DFT results

According to transition-state theory on rev-vdW-DF2//r2SCAN+rVV10, the reaction Mo(C6H6)2 → C12H11Mo* + H* (by C-H scission, on the surface's metal atoms) at a full inhibitor layer of acetylacetone (enol) (bound by Hacac → C5H7O2* + ½ H2; 3.4 per nm²) on clean TiN(100) (in-plane cell area 1.78 nm², pressure of the gas 10 Pa) (remark: not checked against measurements; from a constrained structure, not a true saddle; its electronic state is in doubt; with estimated vibrations) has a log10 of the surface reaction rate constant relative to the adsorbed state, k in s⁻¹, T = 250 °C of -38.0.
According to r2SCAN+rVV10, brookite TiO2 with 2 Al for Ti and 2 F for O in 8 formula units (lowest arrangement found, stress-free, space group P-1) (remark: not checked against measurements; the brookite cell's phonons weren't tested) has a mean bond distance around Al of 1.883 Å, an effective coordination number (ECoN) of Al of 6, a mean bond distance around Ti of 1.929 Å and an effective coordination number (ECoN) of Ti of 5.5.
At the DD-RSH-CAM level, interstitial Mo in wurtzite ZnO [P63mc] (remark: the guest may have taken a host atom's site; this charge state isn't settled) shows a dNN(Mo–O) at q = +6 of 1.77 Å, a dNN(Mo–O) at q = +5 of 1.79 Å and a dNN(Mo–O) at q = +4 of 1.86 Å.
At the DFT-r2SCAN level, C on Si's site next to C on Si's site in β-Si3N4 [P63/m] (charge -2, Cs symmetry, local vibrational mode: the highest of 3 found about its light atoms, shared by the defect's C and C) (remark: further local modes may be missing) shows a harmonic frequency of 1239 cm⁻¹, a harmonic mode frequency ω (84-site supercell, Brillouin zone sampled at one point) of 1233 cm⁻¹ and a harmonic LVM frequency ω of the doubly ¹³C-labeled defect (both ¹²C replaced) of 1210 cm⁻¹.
At the ωB97M-V//ωB97X-D3(BJ) level, the gas-phase dissociative electron attachment e⁻ + Hdmap → (CH3)2NCH2C(CH3)OH⁻ + H (parent molecule: 1-dimethylamino-2-propanol) (remark: not checked against measurements) shows a 0 K thermochemical limit for the reaction of 3.95 eV.
At the DFT-r2SCAN level, tungsten atom replacing iridium at the Σ3 [1-10](111) symmetric tilt grain boundary in IrAl of CsCl type (one segregated atom for every 0.62 nm² of boundary) (remark: not checked against measurements) shows a solute binding energy at the most stable site relative to a substitutional site in bulk IrAl, negative if bound of 0.37 eV.
At the r2SCAN+rVV10 level, one Pd atom on free-standing single-layer trigonal-prismatic (1H) MoS2 with one top-face S vacancy, at 2% biaxial tensile strain (at the saddle point for penetration through the sheet) shows a z − z_mid, with z_mid the mid-plane of the sheet of -1.22 Å, a net atomic charge of Pd from Bader analysis of -0.05 e, a Hirshfeld-partitioned spin magnetization on Pd of 0.07 μB, a total spin moment of the cell of 0 μB, a nearest-neighbour Pd–S distance of 2.22 Å and a nearest-neighbour Pd–Mo distance of 2.43 Å.
At the LAK level, tetragonal Au2 Lu1 [I4/mmm, no. 139] (r2SCAN-optimized geometry) shows a ρ₀λ product along a (constant mean free path approximation) of 16.6 ×10⁻¹⁶ Ω m², a c-axis ρ₀λ figure of merit in the constant-mean-free-path approximation of 13.2 ×10⁻¹⁶ Ω m² and a ρ×λ figure of merit (constant mean free path, from the isotropic average of the conductivity tensor) of 15.3 ×10⁻¹⁶ Ω m².